First-principles data

orthorhombic K2AuP (#63), Tm_{Au} | DFT-HSE06 (remark: 4f levels left out) | trap level Et − Ev (+1/+2): 0.11 eV | trap depth Ec − Et (+1/+2): 1.38 eV | trap level Et − Ev (0/+1): 0.74 eV | trap depth Ec − Et (0/+1): 0.75 eV
hexagonal Y3CuGeSe7 (#173), Cu_{Y}, in the growth that favours it most | r²SCAN with HSE06 band edges (remark: further charges may be stable) | defect formation energy with EF halfway between the VBM and CBM: 1.49 eV
tetragonal Sr4As2O (#139), V_{As}, in the growth that favours it most | r²SCAN+rVV10 with HSE06 band edges (remark: further charges may be stable) | defect formation energy with EF halfway between the VBM and CBM: 0.05 eV
Heusler Pd2HfAl (#225), neutral V_{Pd}, Pd-rich | DFT-r2SCAN | E_form: 1.71 eV